With DFT-PBEsol, we obtain for MgZr2N3 (space group C2/m) a magnetization M of 0.00 μB/atom.
Calculations on NaPb2Sn2 (space group C2/m) with r2SCAN+rVV10 yield a magnetization M of 0.00 μB/atom.
With DFT-r2SCAN, we obtain for GdOsH4 (space group C2221) (remark: the magnetic order is undecided) a magnetization M of 1.18 μB/atom.
With DFT-PBEsol, we obtain for thallium antimonide (space group Fm-3m) a magnetization M of 0.00 μB/atom.